First-principles data

formula; symmetry; method; result
C3Cr2LaY; Cm, #8; r2SCAN meta-GGA; "main component Vzz of the EFG tensor at La -18.4 ×10²¹ V/m²; electric field gradient asymmetry η at the lanthanum nucleus 0.07; abs(CQ) for La 91.8 MHz; highest pure quadrupole resonance frequency of lanthanum 19.7 MHz; main component Vzz of the EFG tensor at Y 7.41 ×10²¹ V/m²; electric field gradient asymmetry η at the yttrium nucleus 0.65"
GaNOZn; Pmc21, #26; r2SCAN meta-GGA; "main component Vzz of the EFG tensor at N -2.33 ×10²¹ V/m²; electric field gradient asymmetry η at the nitrogen nucleus 0.44; abs(CQ) for N 1.15 MHz; highest pure quadrupole resonance frequency of nitrogen 0.989 MHz"
Cs3CuRb2Sb2; R-3m, #166; r²SCAN+rVV10; "main component Vzz of the EFG tensor at Rb 4.45 ×10²¹ V/m²; electric field gradient asymmetry η at the rubidium nucleus 0.00; abs(CQ) for Rb 14.4 MHz; highest pure quadrupole resonance frequency of rubidium 7.18 MHz; main component Vzz of the EFG tensor at Cu -7.81 ×10²¹ V/m²; electric field gradient asymmetry η at the copper nucleus 0.00"
Pd2RhSb6; P-31m, #162; r2SCAN meta-GGA; "main component Vzz of the EFG tensor at Rh -5.88 ×10²¹ V/m²; electric field gradient asymmetry η at the rhodium nucleus 0.00; main component Vzz of the EFG tensor at Pd 1.44 ×10²¹ V/m²; electric field gradient asymmetry η at the palladium nucleus 0.00; abs(CQ) for Pd 22.9 MHz; highest pure quadrupole resonance frequency of palladium 6.87 MHz"
Ca2GaGe3; Cm, #8; r2SCAN meta-GGA; "main component Vzz of the EFG tensor at Ga -4.13 ×10²¹ V/m²; electric field gradient asymmetry η at the gallium nucleus 0.78; abs(CQ) for Ga 17.1 MHz; highest pure quadrupole resonance frequency of gallium 9.37 MHz"
F8K6Pb; R-3, #148; r2SCAN meta-GGA; "main component Vzz of the EFG tensor at K 1.17 ×10²¹ V/m²; electric field gradient asymmetry η at the potassium nucleus 0.08; abs(CQ) for K 1.71 MHz; highest pure quadrupole resonance frequency of potassium 0.856 MHz; main component Vzz of the EFG tensor at Pb -0.89 ×10²¹ V/m²; electric field gradient asymmetry η at the lead nucleus 0.00"
CuH4O6P2; P21/c, #14; r2SCAN meta-GGA; "main component Vzz of the EFG tensor at Cu -15.1 ×10²¹ V/m²; electric field gradient asymmetry η at the copper nucleus 0.19; abs(CQ) for Cu 80.1 MHz; highest pure quadrupole resonance frequency of copper 40.3 MHz"
Co3ZnZr3; Cmcm, #63; r2SCAN meta-GGA; "main component Vzz of the EFG tensor at Zn 8.70 ×10²¹ V/m²; electric field gradient asymmetry η at the zinc nucleus 0.51; abs(CQ) for Zn 25.7 MHz; highest pure quadrupole resonance frequency of zinc 7.37 MHz"
F6Li2Na2Ni; P-31m, #162; r²SCAN+U; "main component Vzz of the EFG tensor at Na -0.98 ×10²¹ V/m²; electric field gradient asymmetry η at the sodium nucleus 0.00; abs(CQ) for Na 2.46 MHz; highest pure quadrupole resonance frequency of sodium 1.23 MHz; main component Vzz of the EFG tensor at Li 0.086 ×10²¹ V/m²; electric field gradient asymmetry η at the lithium nucleus 0.00"
GaPt4Y; Cmcm, #63; r2SCAN meta-GGA; "main component Vzz of the EFG tensor at Y -2.32 ×10²¹ V/m²; electric field gradient asymmetry η at the yttrium nucleus 0.45; main component Vzz of the EFG tensor at Ga 4.59 ×10²¹ V/m²; electric field gradient asymmetry η at the gallium nucleus 0.94; abs(CQ) for Ga 19.0 MHz; highest pure quadrupole resonance frequency of gallium 10.8 MHz"
K2NaOCl; Amm2; r²SCAN+rVV10; "main component Vzz of the EFG tensor at K -8.05 ×10²¹ V/m²; electric field gradient asymmetry η at the potassium nucleus 0.18; abs(CQ) for K 11.7 MHz; highest pure quadrupole resonance frequency of potassium 5.90 MHz; main component Vzz of the EFG tensor at Na -6.02 ×10²¹ V/m²; electric field gradient asymmetry η at the sodium nucleus 0.00"
AsHf2Pt; P21/m, #11; r2SCAN meta-GGA; "main component Vzz of the EFG tensor at As -5.53 ×10²¹ V/m²; electric field gradient asymmetry η at the arsenic nucleus 0.83; abs(CQ) for As 41.6 MHz; highest pure quadrupole resonance frequency of arsenic 23.1 MHz"
Rh2SiSn; Pmmn, #59; r2SCAN meta-GGA; "main component Vzz of the EFG tensor at Rh 6.28 ×10²¹ V/m²; electric field gradient asymmetry η at the rhodium nucleus 0.87; main component Vzz of the EFG tensor at Sn -10.9 ×10²¹ V/m²; electric field gradient asymmetry η at the tin nucleus 0.82; main component Vzz of the EFG tensor at Si 2.40 ×10²¹ V/m²; electric field gradient asymmetry η at the silicon nucleus 0.33"
Hg2SeIBr; C2/m; r²SCAN+rVV10; "main component Vzz of the EFG tensor at Se -20.7 ×10²¹ V/m²; electric field gradient asymmetry η at the selenium nucleus 0.59; main component Vzz of the EFG tensor at I 45.2 ×10²¹ V/m²; electric field gradient asymmetry η at the iodine nucleus 0.54; abs(CQ) for I 753 MHz; highest pure quadrupole resonance frequency of iodine 215 MHz"
S3SbSr; Pnma, #62; r2SCAN meta-GGA; "main component Vzz of the EFG tensor at Sr -2.82 ×10²¹ V/m²; electric field gradient asymmetry η at the strontium nucleus 0.12; abs(CQ) for Sr 20.8 MHz; highest pure quadrupole resonance frequency of strontium 3.46 MHz; main component Vzz of the EFG tensor at Sb -7.43 ×10²¹ V/m²; electric field gradient asymmetry η at the antimony nucleus 0.04"
MoNi12Sn3; P4/mmm, #123; r2SCAN meta-GGA; "main component Vzz of the EFG tensor at Mo 4.47 ×10²¹ V/m²; electric field gradient asymmetry η at the molybdenum nucleus 0.00; abs(CQ) for Mo 2.38 MHz; highest pure quadrupole resonance frequency of molybdenum 0.714 MHz"